Calculated properties

| Crystal | Symmetry | Case | Functional | Remark | Strain energy [meV/atom] | Stress along the uniaxial loading direction (positive for tension) [GPa] |
|---|---|---|---|---|---|---|
| Ba2OsBiO6 | R-3 | -0.75% uniaxial strain along [1-100] | PBEsol | not the ground state; doubtful: the cells may differ in a second way, such as a distortion that only some of them made, so their differences needn't come from the stated change | 0.855 | 1.468 |